Simulation summary

low-density amorphous structure of InGaZnO₄ at 4.75 grams per cubic centimetre, Ga atom (bonded to 4 O; 3.23 Å from the defect) at an O vacancy holding two H (charge 0; as two H on metals; the missing O was bonded to 2 In, 1 Ga and 1 Zn; nearest metals In at 2.0 Å, Ga at 2.3 Å, In at 2.5 Å, Zn at 2.5 Å and Zn at 3.4 Å) by HSE06 on r2SCAN geometries (remark: such values missed their lab check; a learned potential made the glass) => quadrupole coupling C_Q of ⁷¹Ga 22.2 MHz
Ga₂O₃ (amorphous), Ga atom (bonded to 5 O; 2.41 Å from the defect) at an O vacancy (charge 0; the missing O was bonded to 3 Ga; nearest metals Ga at 1.3 Å, Ga at 1.7 Å, Ga at 2.4 Å, Ga at 3.3 Å and Ga at 3.7 Å) by r2SCAN meta-GGA (remark: such values missed their lab check; a learned potential made the glass) => quadrupole coupling C_Q of ⁷¹Ga 11.0 MHz, field-gradient asymmetry η 0.62
amorphous In-Ga-Zn-O (In:Ga:Zn = 1:3:2), Ga atom (bonded to 4 O; 3.51 Å from the defect) at interstitial H (charge -1; as a hydroxyl; nearest metals Ga at 2.4 Å, Zn at 2.6 Å, In at 2.9 Å, Zn at 3.0 Å and Zn at 3.0 Å) by HSE06 on r2SCAN geometries (remark: such values missed their lab check; a learned potential made the glass; metals trap two of the electrons, and in HSE06 such forms are almost never as stable as charge +1; includes a lasting rearrangement of the glass) => quadrupole coupling C_Q of ⁷¹Ga 10.3 MHz